Computed values

| compound | space group | system | theory | result |
|---|---|---|---|---|
| Sr2MgCd3 | Cm | on the lattice of Sr2MgAl3 | PET-OMat-S (machine-learned potential) | B0 49 GPa |
| Ge8Bi2AsP3 | Pm | - | HSEsol+SOC | electronic density of states near the Fermi level (within about 0.4 eV) 0.301 states/eV per atom |
| rhombohedral LiScHf2O6 | #146 | - | N12-SX | calculated band gap 6.53 eV |
| NbFe4Co | F-43m | - | DFT-LDA | electronic density of states near the Fermi level (within about 0.2 eV) 1.240 states/eV per atom; spin polarisation in the vicinity of the Fermi level -36.21 %; highest spin magnetic moment among all atomic sites 1.493 μB |
| orthorhombic K2TlPO4 | #44 | -1.5% equibiaxial strain in (001) | r2SCAN meta-GGA | me* 1.10 m0 |
| CuAl3P2Te2 | P-4m2 | - | MACE-MPA-0 (machine-learned potential) | heat of formation -0.45 eV atom⁻¹ |
| rhombohedral VMnCo4Ga2 | #166 | +3% equibiaxial strain in (0001) | r2SCAN meta-GGA | magnetic moment 0.84 μB per atom |
| YS2 | C2/m | on the lattice of LuS2 | DFT (PBEsol) | calculated band gap 1.57 eV |
| hexagonal CoNi5 | #189 | - | DFT (PBEsol) | density 9.370 g/cm^3; mean nearest-neighbor separation 2.447 Å; length of lattice vector a 4.244 Å; c lattice constant 4.004 Å; mean Co-site bond distance (CN = 12) 2.450 Å |
| tetragonal Ba2TiSnO6 | #123 | +1.5% strain applied along the [001] axis | r2SCAN meta-GGA | length of lattice vector a 4.059 Å; c lattice constant 8.236 Å; density 6.574 g/cm^3; mean nearest-neighbor separation 2.179 Å; minimum first-shell coordination distance d_min of Sn 2.030 Å; longest Sn–X distance (X = first-shell neighbor) 2.135 Å |
| hexagonal NaBi | #194 | - | PET-MAD-S 1.6 (machine-learned potential) | atomic volume 30.4 Å³ per atom |
| hexagonal GdHgGa | #194 | - | PET-OMat-S (machine-learned potential) | atomic volume 23.2 Å³ per atom |